Computed values

Mn2TaSe6 in #12 by r2SCAN+rVV10 => mean atomic volume 22 A^3/atom
RbLiRuF6 in #149 by r2SCAN meta-GGA => mean atomic volume 16 A^3/atom
CaSc2In2 in #127 by r2SCAN meta-GGA => mean atomic volume 25 A^3/atom
Y3RuCu in Pmmn by r2SCAN meta-GGA => mean atomic volume 24 A^3/atom
CrSnRuO6 in #102 by r2SCAN+U => mean atomic volume 11 A^3/atom
PaI4Cl in I4/m by r2SCAN+rVV10 => mean atomic volume 42 A^3/atom
La12MgIn3 in #123 by r2SCAN meta-GGA => mean atomic volume 33 A^3/atom
Ba4CoOs2O12 in #166 by r2SCAN+U => mean atomic volume 14 A^3/atom
Ni2Cu3Al in #65 by r2SCAN meta-GGA => mean atomic volume 11 A^3/atom
BaRu2C2 in #70 by r2SCAN meta-GGA => mean atomic volume 15 A^3/atom
Co5Pt in #65 by r2SCAN meta-GGA => mean atomic volume 12 A^3/atom
Rb2KLuI6 in #225 by r2SCAN+rVV10 => mean atomic volume 47 A^3/atom
Cd5Ga2Se8 in I-4m2 by r2SCAN+rVV10 => mean atomic volume 27 A^3/atom
Fe5Rh6Ge in #10 by r2SCAN meta-GGA => mean atomic volume 13 A^3/atom
NpIr5P2 in #71 by r2SCAN meta-GGA => mean atomic volume 15 A^3/atom
NaIrAsO6 in #163 by r2SCAN meta-GGA => mean atomic volume 12 A^3/atom
Ni6AlGe in #123 by r2SCAN meta-GGA => mean atomic volume 11 A^3/atom
ScRhZn4 in #216 by r2SCAN meta-GGA => mean atomic volume 14 A^3/atom
Cu2AuGaSe4 in #121 by r2SCAN meta-GGA => mean atomic volume 22 A^3/atom
ScPtCuZn in #216 by r2SCAN meta-GGA => mean atomic volume 15 A^3/atom
Sc2ZrCo3 in #164 by r2SCAN meta-GGA => mean atomic volume 16 A^3/atom
K2FeIrO6 in Fm-3m by r2SCAN+U => mean atomic volume 12 A^3/atom
Tl2Cd3Br8 in #12 by r2SCAN+rVV10 => mean atomic volume 33 A^3/atom
SrAu4Cd2 in #139 by r2SCAN meta-GGA => mean atomic volume 21 A^3/atom
La6C2NSe3 in #12 by r2SCAN meta-GGA => mean atomic volume 24 A^3/atom
Zr2Pd3Ga4 in #64 by r2SCAN meta-GGA => mean atomic volume 17 A^3/atom
KBa2ReN4 in #4 by r2SCAN meta-GGA => mean atomic volume 20 A^3/atom
CaPaNi2P2 in #164 by r2SCAN meta-GGA => mean atomic volume 17 A^3/atom
CsPbCo2Cl8 in #148 by r2SCAN+U+rVV10 => mean atomic volume 28 A^3/atom
CuGa2Se4 in #111 by r2SCAN meta-GGA => mean atomic volume 23 A^3/atom
Rb3CaMn2Cl9 in #164 by r2SCAN+U+rVV10 => mean atomic volume 27 A^3/atom
Pt8Zn2Ga in C2/m by r2SCAN meta-GGA => mean atomic volume 15 A^3/atom